1. WSe2 (tungsten diselenide), lattice Se atom given an initial recoil energy, 2H form, one trajectory with 46.9 eV transferred to an atom bound to 3 tungsten atoms, supercell of 150 atoms at 0 K on the r2SCAN+rVV10 lattice, initial momentum approx. 3° off [000-1] and 128° off the direction toward a bonded neighbour, its line passing 0.2 Å from the W site 4.9 Å further on: r2SCAN molecular dynamics recoil atom displacement after 696.85 fs 0.12 angstrom, recoil atom displacement after 1039.26 fs 0.34 angstrom, recoil atom displacement after 1562.83 fs 0.10 angstrom
2. Sb2Te3, recoiling Te atom, tetradymite structure, bonded to 3 Sb, 140-atom cell at 0 K, at r2SCAN+rVV10's lattice, kicked along [0.68 -1 0.32 0.05], 28° from pointing at a bonded neighbour, on a line that passes 1.2 Å from the Te atom 4.1 Å ahead, one trajectory after a recoil of 18.8 eV: r2SCAN molecular dynamics recoil atom displacement after 80.44 fs 2.48 angstrom, recoil atom displacement after 116.43 fs 2.73 angstrom, recoil atom displacement after 180.17 fs 3.07 angstrom, recoil atom displacement after 262.5 fs 3.55 angstrom, recoil atom displacement after 397.5 fs 4.37 angstrom, recoil atom displacement after 592.5 fs 3.81 angstrom
3. BN (boron nitride), lattice B atom given an initial recoil energy, hexagonal BN structure, atom with 3 N neighbours, 192 atoms at 0 K, lattice from r2SCAN+rVV10, recoil direction [-0.46 -0.54 1 -0.4] (46° from a bond), passing 1.0 Å from the N atom 1.0 Å along the path, one run with a 24.8 eV recoil: r2SCAN molecular dynamics recoil atom displacement after 2.14 fs 0.44 angstrom, recoil atom displacement after 3.22 fs 0.64 angstrom, recoil atom displacement after 4.95 fs 0.94 angstrom, recoil atom displacement after 6.88 fs 1.24 angstrom, recoil atom displacement after 10.43 fs 1.73 angstrom, recoil atom displacement after 15.55 fs 2.31 angstrom
4. cubic AlSb (aluminum antimonide) [F-43m], lattice Sb atom given an initial recoil energy, 24.8 eV transferred to an atom coordinated to 4 Al, single event, 144 atoms per cell, 0 K, initial momentum along [-0.08 -1 -0.75], 33° off the direction to a bonded atom, Sb lying 4.3 Å downrange at a lateral offset of 0.7 Å: r2SCAN molecular dynamics recoil atom displacement after 863.75 fs 2.48 angstrom, recoil atom displacement after 1291.5 fs 2.58 angstrom, recoil atom displacement after 1936.32 fs 4.70 angstrom
5. InGaZnO4 (IGZO), lattice O atom given an initial recoil energy, layered, Ga/Zn-ordered structure, axes b < a < c, bonded to 1 Ga and 3 In, 182-atom cell at 0 K, kicked along [-1 0.76 0.51], 20° from pointing at a bonded neighbour, on a line that passes 0.8 Å from the In atom 2.1 Å ahead, one trajectory after a recoil of 29.7 eV: r2SCAN molecular dynamics (remark: may be off, as a trajectory didn't conserve energy well) recoil atom displacement after 27.4 fs 2.22 angstrom, recoil atom displacement after 42.07 fs 3.27 angstrom, recoil atom displacement after 61.7 fs 3.96 angstrom, recoil atom displacement after 93.06 fs 4.32 angstrom, recoil atom displacement after 141.47 fs 4.49 angstrom, recoil atom displacement after 207.82 fs 3.50 angstrom
6. MgO [Fm-3m], recoiling O atom, bonded to 6 Mg, 184-atom cell at 0 K, kicked along [0.63 1 -0.58], 40° from pointing at a bonded neighbour, on a line that passes 0.9 Å from the Mg atom 3.5 Å ahead, one trajectory after a recoil of 81 eV: r2SCAN molecular dynamics recoil atom displacement after 312.9 fs 4.68 angstrom
7. AlF3 (aluminium fluoride), lattice F atom given an initial recoil energy, 176-atom α-AlF3 supercell at 0 K, 2-fold Al-coordinated recoil atom, direction ≈ [10-10] + 3°, 49° to the nearest bond, b = 0.3 Å for the F atom 5.0 Å ahead, one trajectory, T_recoil = 29.7 eV: r2SCAN molecular dynamics recoil atom displacement after 340.71 fs 4.08 angstrom